DFT results

r²SCAN with HSE06 band edges gives manganese replacing germanium (MnGe) in ordered Ge0.25Si0.75 (#115) (ordered alloy, elemental reference states for all atomic chemical potentials) (remark: not checked against measurements) a formation energy with Fermi level in mid gap of 1.86 eV and a most stable charge with Fermi level in mid gap of 0.00 e.

r2SCAN meta-GGA gives an O atom (bonded to 2 In and 2 Zn; 3.39 Å from the defect) at interstitial H (charge +1; as a hydroxyl; nearest metals Zn at 2.5 Å, Zn at 2.6 Å, Zn at 2.6 Å, Zn at 2.9 Å and Zn at 3.0 Å) in non-crystalline In–Ga–Zn oxide with [In]:[Ga]:[Zn] = 1:1:2 (remark: such values missed their lab check; a learned potential made the glass; includes a lasting rearrangement of the glass) a quadrupole coupling C_Q of ¹⁷O of -1.58 MHz and a field-gradient asymmetry η of 0.85.